DFT results

* a-SiO2/1L-MoS2 heterostructure, O dangling bond (backed by one Si) (charge -1; 0.7 Å into the amorphous SiO2 from the interface; nearest its centre are O at 0.0 Å, Si at 1.5 Å and O at 2.7 Å) in a stack: PBEsol on HSE06+D3(BJ) geometries (remark: atoms' shifts narrowly missed their lab check; one small model of the interface) defect-induced Mo 3d BE shift without final-state effects (mean of 2 atoms 4.4 Å from the defect center) -0.41 eV, O 1s ΔBE due to the defect (initial state, single atom, r = 4.5 Å from the defect centre) -0.62 eV